At the ωB97M-V/SMD//B3LYP-D4 level, Si–Sn bond cleavage in SiH$_2$(OH)-SnH$_3$ (a cluster model of SiGeSn) by HF$_2$⁻ in aqueous solution (3 further explicit waters, etchant at 1 mol/L, associative path) (remark: this method missed its lab check) shows a reactant complex (RC) electronic energy relative to infinitely separated reactants of -34.9 kJ mol⁻¹, a ΔE$_{elec}$ of the first intermediate (adduct) vs. separated reactants of -30.5 kJ mol⁻¹, a ΔE(TS2, Si–Sn cleavage) relative to separated reactants of -33.7 kJ mol⁻¹, an electronic energy of the bond-cleaved second intermediate (new substituent at the center) measured from the reactants at infinite separation of -67.2 kJ mol⁻¹, a ΔE$_{elec}$ of TS3 relative to the reactant asymptote, Si-F bond formation and single H transfer of -52.2 kJ mol⁻¹ and a relative electronic energy of intermediate 3 (bond cleaved, new group bound to the central atom) vs. separated reactants of -76.5 kJ mol⁻¹.
At the ωB97M-V/SMD//B3LYP-D4 level, the aqueous cleavage of the Ti-N bond of Ti(OOH)(OH)2-NHTi(OH)3 (a cluster model of titanium nitride in peroxide) by H2O2 (keeping its O-O bond) (3 further explicit waters, etchant at 1 mol/L, a path on which the metal first binds the new group) (remark: this method missed its lab check; includes the metal's uptake of water; the metal may hold too few waters; forms with a further bridge, which can be much lower, were left out) shows a reactant complex (RC) electronic energy relative to infinitely separated reactants of -85.3 kJ mol⁻¹, an electronic energy of the Ti–O bond-forming first transition state with respect to the separated reactants of -62.6 kJ mol⁻¹, an electronic energy of intermediate I1 (bond retained, non-aqua ligand newly attached to the metal) measured from the separated-reactant limit of -67.9 kJ mol⁻¹, a relative electronic energy of TS2 (H transfer, separated reactants as zero) of -74.8 kJ mol⁻¹, an electronic energy, with respect to the isolated reactants, of the second intermediate with the bond unbroken and a new group other than H2O bound to the metal centre of -112.9 kJ mol⁻¹ and an E$_{elec}$(TS3, H transfer) − ΣE_elec(isolated reactants) of -94.6 kJ mol⁻¹.